DFT results

harmonic transition-state theory on optB88-vdW//rev-vdW-DF2 predicts that CNH(ads) → CN(ads) + H(ads) on the Mo(321) surface (remark: the same calculation in rev-vdW-DF2 missed its lab check on barriers) has a log10 of the forward rate constant in s⁻¹ (200 °C) of 3.2, a log10 of the forward rate constant in s⁻¹ (300 °C) of 5.0, a log10 of the forward rate constant in s⁻¹ (400 °C) of 6.2 and a log10 of the backward rate constant in s⁻¹ (300 °C, per site at unit coverages) of -3.3.
harmonic transition-state theory on r2SCAN+rVV10//rev-vdW-DF2 predicts that the reaction Ir(Cp)* + O* → Ir(cyclo[CCHCHCHCH])* + OH* on Ir(211) (remark: the same calculation in rev-vdW-DF2 missed its lab check on barriers) has a log10 of the forward rate constant in s⁻¹ (200 °C, per site at unit coverages) of 2.0, a log10 of the forward rate constant in s⁻¹ (300 °C, per site at unit coverages) of 3.9, a log10 of the forward rate constant in s⁻¹ (400 °C, per site at unit coverages) of 5.3 and a log10 of the backward rate constant in s⁻¹ (300 °C, per site at unit coverages) of 3.8.
harmonic transition-state theory on optB88-vdW//rev-vdW-DF2 predicts that the reaction Ru(CH2CHCH2)2(cod)* + O* → Ru(CH2CHCH2)2* + cyclo[CH(O)CH2CH2CHCHCH2CH2CH]* on Ru(0001) (cod: 1,5-cyclooctadiene) (remark: the same calculation in rev-vdW-DF2 missed its lab check on barriers; only an estimate, as no saddle converged) has a log10 of the forward rate constant in s⁻¹ (200 °C, per site at unit coverages) of -4.2, a log10 of the forward rate constant in s⁻¹ (300 °C, per site at unit coverages) of -0.7, a log10 of the forward rate constant in s⁻¹ (400 °C, per site at unit coverages) of 1.7 and a log10 of the backward rate constant in s⁻¹ (300 °C, per site at unit coverages) of -12.2.
harmonic transition-state theory on r2SCAN+rVV10//rev-vdW-DF2 predicts that the reaction RhCp(CO)2* → Rh(CO)2* + (Cp)* on Rh(111) (remark: the same calculation in rev-vdW-DF2 missed its lab check on barriers; it probably has a faster way to split; DFT didn't follow the whole path; the slab's lower magnetic state isn't used) has a log10 of the forward rate constant in s⁻¹ (200 °C) of 8.6, a log10 of the forward rate constant in s⁻¹ (300 °C) of 9.3, a log10 of the forward rate constant in s⁻¹ (400 °C) of 9.8, a log10 of the backward rate constant in s⁻¹ (300 °C, per site at unit coverages) of 0.9 and a log10 of the reaction probability per collision from the gas (300 °C) of 0.0.
harmonic transition-state theory on optB88-vdW//rev-vdW-DF2 predicts that SiH2I* → SiHI* + H* on C49 TiSi2(021) (Si-terminated, a < c < b setting) (remark: the same calculation in rev-vdW-DF2 missed its lab check on barriers) has a log10 of the forward rate constant in s⁻¹ (200 °C) of 9.3, a log10 of the forward rate constant in s⁻¹ (300 °C) of 10.0, a log10 of the forward rate constant in s⁻¹ (400 °C) of 10.5 and a log10 of the backward rate constant in s⁻¹ (300 °C, per site at unit coverages) of 8.2.
harmonic transition-state theory on rev-vdW-DF2 gives Ti(C2H5)I3(ads) → Ti(C2H4)I3(ads) + H(ads) on Al-terminated γ-TiAl(110) (remark: this method missed its lab check on barriers; further bonds break past the saddle) a log10 of the forward rate constant in s⁻¹ (200 °C) of 4.3, a log10 of the forward rate constant in s⁻¹ (300 °C) of 5.9, a log10 of the forward rate constant in s⁻¹ (400 °C) of 7.0 and a log10 of the backward rate constant in s⁻¹ (300 °C, per site at unit coverages) of 5.6.
harmonic transition-state theory on rev-vdW-DF2 predicts that I atom transfer from adsorbed MoI4 to the Si-terminated (112) surface of tetragonal MoSi2, leaving MoI3* (remark: this method missed its lab check on barriers; it probably has a faster way to split; no saddle, as the path falls straight to the products; further bonds break past the saddle) has a log10 of the forward rate constant in s⁻¹ (200 °C) of 12.3, a log10 of the forward rate constant in s⁻¹ (300 °C) of 12.3, a log10 of the forward rate constant in s⁻¹ (400 °C) of 12.3, a log10 of the backward rate constant in s⁻¹ (300 °C, per site at unit coverages) of -4.4 and a log10 of the reaction probability per collision from the gas (300 °C) of 0.0.